Computed values

1. Ti3NbPt2 [P4/mmm, no. 123]: optB88-vdW density of states within about 0.4 eV of the Fermi energy 1.208 states/eV per atom
2. NaGaGeSe4 [I-4]: GGA-PBEsol B0 20 GPa
3. CdSc2Ag [P4/mmm]: HSE formation energy -0.32 eV/atom
4. Ga4SiO4 [I-4, no. 82]: GGA-PBEsol electron effective mass m* 0.17 m₀
5. TiZn2Si [P4/mmm, no. 123], -1% biaxial strain in the (001) plane: r²SCAN wavenumber of the lowest-lying optical phonon at the Brillouin zone centre (negative if imaginary) 156.9 cm⁻¹
6. SeS2 [C2, no. 5], +0.5% uniaxial strain along [010]: PBEsol on HSE06 bands + spin-orbit coupling directionally averaged electron mobility at 300 K 25.19 cm²/Vs, electron mobility along the stress direction at 300 K 25.19 cm²/Vs, mean transverse electron mobility (⊥ to the loading axis, 300 K) 25.18 cm²/Vs, directionally averaged hole mobility at 300 K 47.73 cm²/Vs, μh along the stress axis at 300 K 35.43 cm²/Vs, average μh normal to the stress axis at 300 K 53.89 cm²/Vs
7. Ca2ZrFeO6 [Fm-3m, no. 225]: GGA-PBEsol net magnetic moment μ 0.20 μ_B/atom
8. Pb4MgTeSe4 [I4/m, no. 87]: PET-OMAD-S (machine-learned potential) B0 45 GPa